cubic UCo2Zn20 [Fd-3m] by DFT-r2SCAN => minimum cobalt–zinc bond distance d_min 2.46 Å, closest Zn–Zn contact distance 2.60 Å, minimum uranium–zinc bond distance d_min 3.01 Å
Rb3Ag(PO4)2 [P-1] by DFT-r2SCAN => hole effective mass at 5 degrees from the direction perpendicular to the ab plane 3.4 m_0, hole effective mass at 8° from the a axis 10 m_0, hole effective mass at 9° from the normal to the ac plane 27 m_0